With r²SCAN, we obtain for polar o-HfO2 with 6.25% of the cations replaced by Sc and 1.56% of the O sites left vacant as compensation (single-domain (111) epitaxial film at +3% in-plane biaxial strain, single Hf30Sc2O63 SQS, 1 ∥ long axis, 3 ∥ polarization defined relative to the fluorite phase) (remark: not checked against measurements; functionals disagree widely) a substrate-clamped piezoelectric constant d33,f in the out-of-plane direction of 1.11 pm/V.